crystal; space group; case; functional; remark; result
Hf2SSe3; P3m1; ε = +2.4% along [11-20], all other strain components zero; DFT (LDA); doubtful: the gap is so narrow that the bands may be inverted; electron effective mass m* 0.45 m0
Zn2FeAgF7; Imma; -; PBE+U; -; magnetization M 0.00 Bohr magnetons per atom
TiN; P-6m2; in the WN lattice; DFT-PBE; -; magnetization M 0.35 Bohr magnetons per atom
cubic Rb3Bi; Fm-3m; -; PET-OMAD-S (machine-learned potential); -; volume 44.3 Å3/atom